gallium aluminum nitride (Ga5AlN6) [No. 157], C substituting for N (site 3 of 3), doped with 5.56% carbon by vdW-DF (remark: doubtful: the moment doesn't fit the electron count, so bands are partly filled on this k-mesh) → net spin magnetization integrated over the cell 0.836 μ_B, highest spin magnetic moment among all atomic sites 0.252 μ_B
ordered Ge0.5Si2.5N4 [No. 6], C substituting for N (site 6 of 8), 1/24 substitution by r2SCAN+rVV10 → net spin magnetization integrated over the cell 1 μ_B, highest spin magnetic moment among all atomic sites 0.411 μ_B
zirconium titanium nitride (ZrTi2N3) [No. 164], (10-10) face, 10.7 Å thick film by PET-OMat-S (machine-learned potential) → surface formation energy 2.39 J/m^2
titanium monosilicide (TiSi) [No. 65], Bi substituting for Si, 1/16 substitution by SCAN → density of electronic states g(E) within roughly 0.4 eV on either side of the Fermi level 0.579 states/eV per atom